Computed values

SiC (P63mc, hexagonal), single Shockley stacking fault (1SSF) (3,1) on the (0001) plane, 4H crystal, layers counted towards the silicon face in Zhdanov notation, mobile holes at 10×10²⁰ h⁺/cm³ by DFT (r2SCAN) (remark: not checked against measurements) → fault energy per unit area 14.0 mJ/m²
InAs (F-43m), antiphase boundary on (112), after sliding sideways from the ideal structure, mean of two inequivalent boundaries by HSE06 on r²SCAN geometries (remark: not checked against measurements; the cell has little or no gap; the two boundaries charge each other, so it depends on their spacing) → fault energy per unit area 620 mJ/m²
AlN (P63mc, hexagonal), I1 stacking fault on (0001), p-type, carrier concentration 10×10²⁰ cm⁻³ by LDA on r²SCAN geometries (remark: not checked against measurements) → fault energy per unit area 101 mJ/m²
GaN (P63mc, hexagonal), extrinsic (extra-plane) stacking fault on (0001) by LDA on r²SCAN geometries (remark: not checked against measurements) → fault energy per unit area 62.0 mJ/m²
TaIr3 (Pm-3m, cubic), antiphase boundary with (111) as its boundary plane, 1/2[1-10] translation across the fault plane by PBEsol on r²SCAN geometries (remark: the same calculation in r2SCAN missed its lab check) → fault energy per unit area 784 mJ/m²
ZnSe (F-43m, cubic), intrinsic SF on (111), 3% tensile strain normal to the plane, including the work done against the constant normal stress by DFT (r2SCAN) (remark: not checked against measurements) → fault energy per unit area 12.3 mJ/m²
GaAs (F-43m, cubic), intrinsic SF on (111), short supercell by PBEsol on r²SCAN geometries (remark: the same calculation in r2SCAN missed its lab check on alloys) → fault energy per unit area 46.8 mJ/m²
Mg (P63/mmc), I3 (T2) stacking fault on (0001) by LDA on r²SCAN geometries (remark: not checked against measurements) → fault energy per unit area 42.6 mJ/m²
Hf (P63/mmc, hexagonal), intrinsic I2 fault on the (0001) plane, ε∥ = −2% (biaxial, in-plane, tension positive) by DFT (r2SCAN) (remark: not checked against measurements) → fault energy per unit area 330 mJ/m²
Si (Fd-3m), coherent twin boundary on (111), under 3% compressive strain along the plane's normal, counting the work against that constant stress by PBEsol on r²SCAN geometries (remark: not checked against measurements) → fault energy per unit area 17.8 mJ/m²
AlCo (Pm-3m, cubic), antiphase boundary with (110) as its boundary plane, biaxial strain ε∥ = +2% (tensile), shift vector 1/2[1-11], after in-plane sliding from the ideal registry by PBEsol on r²SCAN geometries (remark: the same calculation in r2SCAN missed its lab check) → fault energy per unit area 1074 mJ/m²
Ru (P63/mmc, hexagonal), I1 stacking fault on (0001), 3% tensile strain normal to the plane, including the work done against the constant normal stress by PBEsol on r²SCAN geometries (remark: not checked against measurements) → fault energy per unit area 280 mJ/m²
CdS (P63mc), inversion domain boundary of the type IDB* on (10-10), under 3% compressive strain along the plane's normal, counting the work against that constant stress by DFT (r2SCAN) (remark: not checked against measurements) → fault energy per unit area 130 mJ/m²
Pt (Fm-3m), twin lamella three spacings thick on (111), both faces together by DFT (r2SCAN) (remark: not checked against measurements) → fault energy per unit area 327 mJ/m², unrelaxed fault energy 346 mJ/m²